{"compound": "monoclinic Ba5O2Sb2", "space_group": "Cc, monoclinic", "method": "DD-r2SCANH with spin-orbit coupling", "excess of the least direct gap over the band gap by DD-r2SCANH [eV]": 0.04}
{"compound": "monoclinic AlCdCuTe3", "space_group": "Cm, monoclinic", "method": "DFT (r2SCAN)", "density [g/cm³]": 5.44, "energy above competing phases [meV/atom]": 17, "cohesive energy [eV/atom]": 3.02}
{"compound": "AgGa2AsSe2", "space_group": "I-4m2", "system": "temperature: 600, carriers: electrons, doping: 19", "method": "DFT (r2SCAN)", "mobility of electrons at 600 K by AMSET along the second-best axis [cm²/(V s)]": 647, "share of polar phonons in the pure crystal's scattering of electrons at 600 K [%]": 96, "rate at which polar phonons scatter electrons in the pure crystal at 600 K [per ps]": 32.3, "mobility with 10¹⁹ electrons per cm³ at 600 K by AMSET [cm²/(V s)]": 286, "conductivity with 10¹⁹ electrons per cm³ at 600 K by AMSET [S/cm]": 459, "peak power factor with electrons at 600 K by AMSET along the best axis [μW/(cm K²)]": 6.8}
{"compound": "triclinic Al2Ge4O12", "space_group": "P-1, triclinic", "method": "r2SCAN+rVV10", "lattice thermal conductivity along a at 300 K by the Boltzmann equation in r2SCAN [W/(m K)]": 17.72, "lattice thermal conductivity along b at 300 K by the Boltzmann equation in r2SCAN [W/(m K)]": 18.25, "lattice thermal conductivity along c at 300 K by the Boltzmann equation in r2SCAN [W/(m K)]": 4.24, "free path beyond which half of the heat is carried at 300 K by the Boltzmann equation in r2SCAN [nm]": 50.5, "mean lattice thermal conductivity with one isotope of each element at 300 K by the Boltzmann equation in r2SCAN [W/(m K)]": 14.56, "share of the heat-carrying phonons' scattering that is by four-phonon collisions at 300 K by the Boltzmann equation in r2SCAN [%]": 8.6}
{"compound": "YScNi", "space_group": "P21/m", "method": "DFT (r2SCAN)", "shear modulus [GPa]": 19, "Young's modulus [GPa]": 52}
{"compound": "BaW2O6", "space_group": "C2/m", "method": "r2SCAN+U", "density [g/cm³]": 7.08, "energy above competing phases [meV/atom]": 68}
{"compound": "tetragonal Ba3In2O6", "space_group": "I4/mmm, tetragonal", "method": "r2SCANh", "magnetic moment [μB/atom]": 0.0}
{"compound": "monoclinic AgPRbS3", "space_group": "C2/m, monoclinic", "method": "hybrid DFT (HSE06)", "lattice thermal conductivity along a at 300 K by the Boltzmann equation in HSE06 [W/(m K)]": 0.28, "lattice thermal conductivity along b at 300 K by the Boltzmann equation in HSE06 [W/(m K)]": 0.31, "lattice thermal conductivity along c at 300 K by the Boltzmann equation in HSE06 [W/(m K)]": 0.77, "free path beyond which half of the heat is carried at 300 K by the Boltzmann equation in HSE06 [nm]": 2.6, "mean lattice thermal conductivity with one isotope of each element at 300 K by the Boltzmann equation in HSE06 [W/(m K)]": 0.43, "share of the heat-carrying phonons' scattering that is by four-phonon collisions at 300 K by the Boltzmann equation in HSE06 [%]": 28.9}
{"compound": "orthorhombic tantalum(V) oxide", "space_group": "Pmmn, orthorhombic", "system": "wavelength: 589", "expt.": "Ta2O5 (phase not stated): electronic permittivity = 4.84 (refractive index squared)", "method": "HSE06 with independent particles", "absorption coefficient at 589 nm on HSE06's bands [per μm]": 0, "electronic permittivity by independent particles on HSE06's bands": 4.09, "Abbe number on HSE06's bands": 26.8}
{"compound": "monoclinic In5S7", "space_group": "C2/m, monoclinic", "method": "DFT (r2SCAN)", "bulk modulus [GPa]": 44}
{"compound": "CdBeSe2", "space_group": "I-42d", "method": "DFT (r2SCAN)", "lattice thermal conductivity along a at 300 K by the Boltzmann equation in r2SCAN [W/(m K)]": 7.62, "lattice thermal conductivity along b at 300 K by the Boltzmann equation in r2SCAN [W/(m K)]": 7.62, "lattice thermal conductivity along c at 300 K by the Boltzmann equation in r2SCAN [W/(m K)]": 6.29, "free path beyond which half of the heat is carried at 300 K by the Boltzmann equation in r2SCAN [nm]": 162.1, "mean lattice thermal conductivity with one isotope of each element at 300 K by the Boltzmann equation in r2SCAN [W/(m K)]": 7.38, "share of the heat-carrying phonons' scattering that is by four-phonon collisions at 300 K by the Boltzmann equation in r2SCAN [%]": 10.8}
{"compound": "monoclinic AsNiTa2", "space_group": "P2_1/m, monoclinic", "method": "DFT (r2SCAN)", "formation energy [eV/atom]": -0.5}